First-principles data

Formula; Functional; Remark; log₁₀ of the desorption rate coefficient in s⁻¹ at 200 °C; log₁₀ of the desorption rate coefficient in s⁻¹ at 300 °C; log₁₀ of the desorption rate coefficient in s⁻¹ at 400 °C
cyclo[CH2CH2CH2CHCH](ads) on Ru(10-11); detailed balance with unit sticking on rev-vdW-DF2; this method missed its lab check on binding energies; -1.4; 2.0; 4.3